First-principles data

We ran HSE06 on r2SCAN geometries on an H atom (of a hydroxyl; nearest O at 0.976 and 2.23 Å; its O has Zn at 2.05 Å (which has 4 O), Ga at 2.06 Å (5 O), In at 2.59 Å (6 O)) at interstitial H (charge +1; as a hydroxyl; nearest metals Ga at 2.4 Å, Zn at 2.5 Å, Zn at 2.6 Å, In at 2.9 Å and Zn at 2.9 Å) in InGaZnO₄ (amorphous, quench rate = 270 K/ps) (remark: such values missed their lab check, which had only other elements; a learned potential made the glass; includes a lasting rearrangement of the glass) and found that its quadrupole coupling C_Q of ²H is 0.267 MHz and its field-gradient asymmetry η is 0.02.